First-principles data

Within MACE-MPA-0 (machine-learned potential), Cd7BeS6Se2 [P3m1] (+2% biaxial strain in the (11-20) plane) is found to have an atomic volume of 26 Å³ per atom.
Within DFT (PBEsol), Mg4La4CdAg3In4 [P-43m] is found to have an E_form of -0.4 eV per atom.
W3Ru3AgAl intermetallic [Pmm2] was studied in PBEsol+DMFT, where its long-time d-shell moment in the paramagnet (maximum over sites) equals 0.215 μ_B, its largest instantaneous d-shell magnetic moment equals 1.567 μ_B and its quasiparticle mass enhancement equals 1.145.
Within vdW-DF-cx, KRb2Ag3O6 (potassium rubidium silver oxide) [C2/m] (67% unlike-species pairs, C2/m ordering) is found to have an orientationally averaged effective hole mass (harmonic average) of 1.653 m_0.
Within HSE06+D3(BJ), C4H5N3O5 [P-1] ((001)-plane biaxial strain: -2.4%) is found to have a computed energy band gap of 3.8 eV.
Within r2SCAN+D3(BJ), C2N4O4S3 [C2/c] is found to have an orientationally averaged effective hole mass (harmonic average) of 3.292 m_0.
Ag9Al5In [R3] was studied in hybrid DFT (HSE06) (remark: doubtful), where its DOS near EF (about ±0.4 eV) equals 0.229 states/eV per atom.
rutile VO2 [P42/mnm] was studied in PBEsol+U (remark: doubtful: the run may have ended in a false, metastable or unconverged electronic or spin state), where its DOS near EF (about ±0.2 eV) equals 0.174 states/eV per atom, its spin polarisation near the Fermi level equals 100 % and its largest single-site spin moment (m_max) equals 1.008 μ_B.
Within hybrid DFT (HSE06), a 2D sheet of As5P (+0.75% in-plane biaxial strain) (remark: doubtful) is found to have an E_vac − E_VBM of 4.4 eV.
Within DFT (PBEsol), UReB3 (uranium rhenium boride) [P6_3/mmc] ((0001)-plane biaxial strain: +1.2%) is found to have a wavenumber of the lowest-lying optical phonon at the Brillouin zone centre (negative if imaginary) of 123.1 cm^-1.
Ir4CuPt3 intermetallic [Fmm2] was studied in BEEF-vdW, where its atomic volume equals 15 Å³ per atom.
Within hybrid DFT (HSE06), Pt5AgSi (platinum silver silicide) [P4/mmm] is found to have a computed energy band gap of 0.0 eV.